Calculated properties

1. H-terminated Si(111) (one H per surface Si atom), etch step (*Si)3Si• + HBr(g) → (*Si)3SiBr + H(g) (the dangling bond taking Br from HBr), computational cell spanning 1.15 nm² in the surface plane: HSE06-D3(BJ)//r2SCAN+rVV10 (remark: its k-points omit Γ, so the gap may be too wide) calculated gap of the thin slab with its surface states (before the step) 1.49 eV, highest occupied level of the slab (before the step, relative to vacuum) -5.30 eV, lowest unoccupied level of the slab (before the step, relative to vacuum) -3.80 eV, calculated gap of the thin slab with its surface states (at the transition state) 1.80 eV, calculated gap of the thin slab with its surface states (after the step, with any gaseous product gone) 1.85 eV, highest occupied level of the slab (after the step, with any gaseous product gone, relative to vacuum) -5.50 eV
2. Cl/Si0.5Ge0.5(100)-(2×1) at a coverage of one Cl on each dimer atom, etch step (*Ge)2(*GeCl)SiCl → the surface without it + SiCl2(g) (SiCl2 leaving, with its neighbour's Cl), at the Si that starts bonded to Cl at 2.04, Ge at 2.38, Ge at 2.39 and Ge at 2.46 Å, whose 2.39 Å bond breaks, whose 2.38 Å bond breaks, whose 2.46 Å bond breaks, 1.22 nm² cell: r2SCAN+rVV10 (remark: its k-points omit Γ, so the gap may be too wide; one random arrangement of the alloy) calculated gap of the thin slab with its surface states (before the step) 1.48 eV
3. Ge(100)-(2×1), with one H on each dimer atom, etch step (*Ge)2(*GeH)GeH + H2(g) → (*Ge)2GeH2 + *GeH2 (H2 breaking the Ge-Ge dimer bond), 1.28 nm² cell: HSE06-D3(BJ)//r2SCAN+rVV10 (remark: its k-points omit Γ, so the gap may be too wide) calculated gap of the thin slab with its surface states (before the step) 1.74 eV, highest occupied level of the slab (before the step, relative to vacuum) -5.11 eV, lowest unoccupied level of the slab (before the step, relative to vacuum) -3.37 eV, calculated gap of the thin slab with its surface states (at the transition state) 1.34 eV, calculated gap of the thin slab with its surface states (with the products adsorbed) 1.85 eV
4. AlN(10-10) (clean surface), etch step *AlCl2 + HCl(g) → *AlCl2-Cl + H (on 1 N) (HCl splitting its H-Cl bond; once the site has reacted with 2 HCl), computational cell spanning 0.93 nm² in the surface plane: r2SCAN+rVV10 (remark: the reference surface relaxed to a lower form; the site starts with other ligands than the equation's) calculated gap of the thin slab with its surface states (before the step) 3.21 eV
5. hydroxylated α-cristobalite SiO2(101) (single silanols, 4.9 OH/nm²), reaction O-GaMe2* + NH2 → O-GaMe(CH2)* + NH3 (hydrogen abstraction by a radical; following O-H* + GaMe3 → O-GaMe2* + CH4; the grafted Ga is bonded to one O and one OH of the surface), calculated in a cell of 1.63 square nanometers: r2SCAN+rVV10 calculated gap of the thin slab with its surface states (before the step) 5.27 eV, calculated gap of the thin slab with its surface states (at the transition state) 2.23 eV, calculated gap of the thin slab with its surface states (after the step, with any gaseous product gone) 3.12 eV
6. a-Si3N4 surface at coverages of 4.3 nm⁻² for NH2 and 4.3 nm⁻² for NH, etch step (*N)2SiF2 + HF(g) + NH3(g) → (*N)SiF3 + *NH + NH3(g) (HF breaking the Si-N back bond, with NH3 as the proton's relay; once the site has reacted with 1 HF), fourfold-coordinated Si, initially 1.59/1.61 Å from its F neighbors and 1.73/1.75 Å from its N neighbors, 1.75 Å bond dissociates, 1.16 nm² simulation cell: HSE06-D3(BJ)//r2SCAN+rVV10 (remark: its edge-sharing tetrahedra may be unusually reactive; one patch of a glass that a learned potential made; one site of one small amorphous model; the surface is metastable, as it has a lower form) calculated gap of the thin slab with its surface states (after the step, with any gaseous product gone) 4.84 eV, highest occupied level of the slab (after the step, with any gaseous product gone, relative to vacuum) -5.79 eV, lowest unoccupied level of the slab (after the step, with any gaseous product gone, relative to vacuum) -0.95 eV